First-principles data

[r2SCAN+rVV10] ordered AgI0.5Br0.25Cl0.25 (#121): mean Bader charge (Ag) = 0.45 e, mean Bader charge (I) = -0.34 e, mean Bader charge (Br) = -0.52 e, mean Bader charge (Cl) = -0.61 e
[r2SCAN+rVV10] titanium telluride Ti3Te2 (#139): mean Bader charge (Ti) = 0.70 e, mean Bader charge (Te) = -1.05 e
[DFT-r2SCAN] Mg4IrPd2 (R-3m): mean Bader charge (Mg) = 1.54 e, mean Bader charge (Ir) = -2.15 e, mean Bader charge (Pd) = -2.01 e
[r2SCAN+rVV10] C12H12AuClF6N3P (#2): mean Bader charge (N) = -1.16 e, mean Bader charge (H) = 0.11 e, mean Bader charge (Au) = 0.93 e, mean Bader charge (C) = 0.22 e, mean Bader charge (P) = 4.00 e, mean Bader charge (Cl) = -0.51 e
[r2SCAN+rVV10] K2HgBr2Cl2 (#55): mean Bader charge (K) = 0.85 e, mean Bader charge (Hg) = 0.86 e, mean Bader charge (Br) = -0.61 e, mean Bader charge (Cl) = -0.67 e
[DFT-r2SCAN] lanthanum iridium oxide LaIrO5 (#2): mean Bader charge (La) = 2.25 e, mean Bader charge (Ir) = 2.46 e, mean Bader charge (O) = -0.94 e
[DFT-r2SCAN] dihafnium nitride (Hf2N) (#166): mean Bader charge (Hf) = 1.02 e, mean Bader charge (N) = -2.04 e
[r2SCAN+U] indium vanadium oxide InV2O6 (#2): mean Bader charge (In) = 2.05 e, mean Bader charge (V) = 2.30 e, mean Bader charge (O) = -1.11 e